Simulation summary

formula	space group	case	method	remark	result
Ti2Ru3Ir3Al4	Imm2	Co substituting for Ir (next to 6 Al, 4 Ir, 2 Ru and 2 Ti), 1 in 6	r2SCAN meta-GGA	-	density of states within about 0.4 eV of the Fermi energy 0.280 states/eV per atom
AlAuTi	Cmcm	-	r2SCAN+D3(BJ)+SOC	doubtful: the average over energy may be far from the value at the Fermi level itself, and can even change the other way	density of states within about 0.4 eV of the Fermi energy 0.748 states/eV per atom
Mg2Y2Pd8Sn3Pb	Cm	-	r2SCAN meta-GGA	-	heat of formation -0.73 eV/atom
ReFe	Pmma	-	DFT (PBEsol)	-	lattice parameter a 4.158 angstrom; length of lattice vector b 2.630 angstrom; c-axis length 4.458 angstrom; ρ_calc 16.49 g/cm3; mean nearest-neighbor separation 2.547 angstrom; mean interatomic distance between rhenium and its 12 nearest neighbouring atoms 2.588 angstrom